Calculated properties

At the DFT (r2SCAN) level, a Ga atom (bonded to 5 O; 2.44 Å from the defect) at interstitial H (charge -1; as H on metal; nearest metals Ga at 1.6 Å, Ga at 2.4 Å, Ga at 2.6 Å, Ga at 2.9 Å and Ga at 2.9 Å) in amorphous Ga2O3 (remark: such values missed their lab check; a learned potential made the glass; the structure isn't a minimum in HSE06; usually not the lowest form at this charge) shows a ⁷¹Ga quadrupole coupling constant (C_Q) of 19.0 MHz and a η_Q of 0.81. At the LAK on r2SCAN geometries level, a Ga atom (bonded to 4 O; 3.58 Å from the defect) at interstitial H (charge -1; as H on metal; nearest metals In at 1.8 Å, Zn at 1.9 Å, Zn at 2.1 Å, Zn at 2.3 Å and In at 3.2 Å) in amorphous InGaZnO4 (cooled at 3 K/ps) (remark: such values missed their lab check; a learned potential made the glass; usually not the lowest form at this charge; includes a lasting rearrangement of the glass) shows a ⁷¹Ga quadrupole coupling constant (C_Q) of 17.1 MHz. According to LAK on r2SCAN geometries, a Ga atom (bonded to 4 O; 2.76 Å from the defect) at an O vacancy holding one H (charge -1; as H on metal; the missing O was bonded to 2 Ga and 1 Zn; nearest metals Ga at 1.8 Å, Zn at 2.0 Å, Ga at 2.4 Å, Zn at 2.5 Å and Zn at 3.1 Å) in amorphous oxide with a metal composition of In:Ga:Zn = 1:3:6 (remark: such values missed their lab check; a learned potential made the glass; it may ionize in a larger cell; metals trap two of the electrons, and in HSE06 such forms are almost never as stable as charge +1) has a ⁷¹Ga quadrupole coupling constant (C_Q) of -15.5 MHz. According to DFT (r2SCAN), a Ga atom (bonded to 4 O at 1.80 to 1.87 Å) in amorphous GaZnO_x (Ga/Zn = 2/1) (defect-free, melt-quenched sample 2) (remark: such values missed their lab check; a learned potential made the glass) has a ⁷¹Ga quadrupole coupling constant (C_Q) of -14.9 MHz and a η_Q of 0.16. According to DFT (r2SCAN), a Ga atom (bonded to 5 O; 3.19 Å from the defect) at interstitial H (charge -1; as H on metal; nearest metals In at 1.8 Å, Ga at 2.7 Å, Ga at 2.7 Å, Zn at 2.8 Å and Zn at 2.9 Å) in amorphous oxide with a metal composition of In:Ga:Zn = 1:3:2 (remark: such values missed their lab check; a learned potential made the glass; usually not the lowest form at this charge) has a ⁷¹Ga quadrupole coupling constant (C_Q) of 14.9 MHz and a η_Q of 0.85. According to DFT (r2SCAN), a Ga atom (bonded to 5 O; to 6 O without the defect; 2.37 Å from the defect) at an O vacancy holding one H (charge +1; as H on metal; the missing O was bonded to 2 In and 2 Ga; nearest metals In at 2.0 Å, Ga at 2.3 Å, In at 2.3 Å, Ga at 2.4 Å and In at 2.9 Å) in amorphous oxide with a metal composition of In:Ga:Zn = 3:2:1 (remark: such values missed their lab check; a learned potential made the glass) has a ⁷¹Ga quadrupole coupling constant (C_Q) of -9.4 MHz and a η_Q of 0.29. According to LAK on r2SCAN geometries, a Ga atom (bonded to 6 O; to 5 O without the defect; 3.87 Å from the defect) at an O vacancy holding one H (charge -1; as H on metal; the missing O was bonded to 1 In and 2 Ga; nearest metals Ga at 1.7 Å, In at 1.8 Å, Ga at 2.3 Å, Ga at 3.2 Å and Ga at 3.3 Å) in amorphous In-Ga-Zn oxide (In:Ga:Zn = 1:4:1) (remark: such values missed their lab check; a learned potential made the glass; metals trap two of the electrons, and in HSE06 such forms are almost never as stable as charge +1; the sign means little, as η is near 1) has a ⁷¹Ga quadrupole coupling constant (C_Q) of -13.0 MHz. According to LAK on r2SCAN geometries, a Ga atom (bonded to 5 O; to 6 O without the defect; 3.66 Å from the defect) at an O vacancy holding one H (charge +1; as H on metal; the missing O was bonded to 1 In and 2 Ga; nearest metals Ga at 2.1 Å, Ga at 2.4 Å, In at 2.7 Å, Zn at 3.2 Å and Zn at 3.2 Å) in amorphous oxide with a metal composition of In:Ga:Zn = 2:1:2 (remark: such values missed their lab check; a learned potential made the glass) has a ⁷¹Ga quadrupole coupling constant (C_Q) of -13.3 MHz. According to DFT (r2SCAN), a Ga atom (bonded to 5 O; 4.00 Å from the defect) at interstitial H (charge +1; as a hydroxyl; nearest metals Ga at 2.3 Å, Zn at 2.4 Å, Ga at 2.5 Å, Zn at 2.7 Å and Ga at 2.9 Å) in amorphous oxide with a metal composition of In:Ga:Zn = 1:2:1 (remark: such values missed their lab check; a learned potential made the glass) has a ⁷¹Ga quadrupole coupling constant (C_Q) of 12.8 MHz and a η_Q of 0.76. At the HSE06 on r2SCAN geometries level, a Ga atom (bonded to 5 O; 3.99 Å from the defect) at an O vacancy holding one H (charge -1; as H on metal; the missing O was bonded to 4 In; nearest metals In at 2.0 Å, In at 2.1 Å, In at 2.2 Å, In at 2.8 Å and Ga at 3.3 Å) in amorphous InGaO_x (In/Ga = 1/2) (remark: such values missed their lab check; a learned potential made the glass; metals trap two of the electrons, and in HSE06 such forms are almost never as stable as charge +1) shows a ⁷¹Ga quadrupole coupling constant (C_Q) of -15.2 MHz. At the DFT (r2SCAN) level, a Ga atom (bonded to 4 O at 1.83 to 1.86 Å) (the highest in coupling of 3 such) in amorphous InGaO_x (In/Ga = 1/5) (defect-free, melt-quenched sample 2) (remark: such values missed their lab check; a learned potential made the glass) shows a ⁷¹Ga quadrupole coupling constant (C_Q) of 21.5 MHz and a η_Q of 0.26. At the DFT (r2SCAN) level, a Ga atom (bonded to 4 O at 1.83 to 1.94 Å) in amorphous oxide with a metal composition of In:Ga:Zn = 4:2:3 (defect-free, melt-quenched sample 5) (remark: such values missed their lab check; a learned potential made the glass) shows a ⁷¹Ga quadrupole coupling constant (C_Q) of 15.7 MHz and a η_Q of 0.68.